First-principles data

Calculations on the reaction Mo(MeCp)(CO)2(NO) → Mo(CO)2(NO)* + MeCp* (opening one of the surface's Si-Si bonds; Mo(MeCp)(CO)2(NO) = dicarbonyl(methylcyclopentadienyl)(nitrosyl)molybdenum) on H-capped silicon (100)-(2×1) surface, one H on each atom of the dimers (in-plane cell area 1.18 nm²) with r2SCAN+rVV10 (remark: this method missed its lab check on barriers; a lower path may exist) yield a transition-state energy relative to the adsorbed state of 2.79 eV and a ΔETS (vs. separated reactants) of 2.22 eV.
Calculations on the reaction SiH2Cl2(g) → SiH2Cl* + Cl* (dissociative adsorption) at the two atoms of one dimer (bare Si and bare Si) on H-passivated Si(001)-2×1, except at the reaction site, with a single subsurface Ge atom just below that site (in-plane supercell area 2.36 nm²) with RPBE//r2SCAN+rVV10 (remark: r2SCAN+rVV10 missed its lab check on barriers) yield a forward reaction barrier from the adsorbed state of 0.07 eV, a relative energy of the transition state (zero = separated reactants) of 0.20 eV, a reverse activation barrier Ea(rev) of 1.85 eV and an Ea,overall (largest energy increase from any state to a later one) of 0.20 eV.
Calculations on the reaction EtOH → OEt* + H* (by O-H scission, opening one of the surface's Si-O bonds; EtOH = ethanol) on amorphous SiO2 with 4.1 OH per 100 Å² of surface (in-plane cell area 1.45 nm²) with r2SCAN+rVV10 (remark: this method missed its lab check on barriers; a lower path may exist; one patch of a glass that a learned potential made; the slab has a lower form) yield a transition-state energy relative to the adsorbed state of 1.39 eV and a ΔETS (vs. separated reactants) of 0.39 eV.
Calculations on the reaction OMe* → H2C=O* + H* (ligand's decomposition on a metal; following MeOH → OMe* + H) on clean Ru(0001) (in-plane supercell area 1.01 nm²) with r2SCAN+rVV10 yield a forward reaction barrier, Ea,fwd of 0.71 eV and a reverse activation barrier Ea(rev) of 0.75 eV.
Calculations on the reaction C3H9OSi* + H* → C3H10OSi at a full inhibitor layer of (dimethylamino)trimethylsilane (bound by SiMe3(NMe2) + H* → SiC3H9* + C2H7N; 2.5 per nm²) on amorphous Si2N2O functionalized with NH2 at 1.7/nm², OH at 3.4/nm² and NH at 3.4/nm² (in-plane cell area 1.18 nm²) with ωB97M-V//r2SCAN+rVV10 (remark: r2SCAN+rVV10 missed its lab check on layers' densities and losses; from a constrained structure, not a true saddle; its edge-sharing tetrahedra may be unusually reactive; one patch of a glass that a learned potential made; the slab has a lower form) yield an activation energy (E_act) of 3.72 eV.
Calculations on the reaction Si2Cl6 → SiCl3* + SiCl3* (dissociative adsorption; SiCl3 = trichlorosilyl) on bare β-Si3N4(0001) (A_cell = 1.50 nm²) with rev-vdW-DF2//r2SCAN+rVV10 (remark: r2SCAN+rVV10 missed its lab check on barriers) yield a barrier height ΔE‡ referenced to the adsorbed reactant state of 1.60 eV and a transition state energy ETS referenced to the non-interacting reactants of -1.78 eV.
With rev-vdW-DF2//r2SCAN+rVV10, we obtain for the reaction O-H* + O-Ti(OiPr)3* → (O)2Ti(OiPr)2* + iPrOH (later ligand exchange; following O-H* + Ti(OiPr)4 → O-Ti(OiPr)3* + iPrOH; the grafted Ti is bonded to one O and one OH of the surface) on amorphous InGaZnO4 with 6.9×10¹⁴ OH/cm² (in-plane supercell area 1.16 nm²) (remark: r2SCAN+rVV10 missed its lab check on barriers; a higher saddle may lie on the way; one patch of a glass that a learned potential made) a forward reaction barrier, Ea,fwd of 0.61 eV, a barrier for the back reaction of the adsorbed products of 0.53 eV and an energetic span of the reaction path, desorption included (largest rise from any state to a later one) of 0.87 eV.
Calculations on the reaction MoO2Cl* + H2 → MoHO2* + HCl on amorphous MoO3 with 4.1 OH per nm² (a model of molybdenum's native oxide), carrying the product of O-H* + MoO2Cl2 → O-MoO2Cl* + HCl (1.46 nm² cell) with rev-vdW-DF2//r2SCAN+rVV10 (remark: not checked against measurements; an approximate top, which may be no true saddle; one patch of a glass that a learned potential made; the precursor's own reaction is doubtful) yield a transition-state energy relative to the adsorbed state of 1.29 eV and a ΔETS (vs. separated reactants) of 1.24 eV.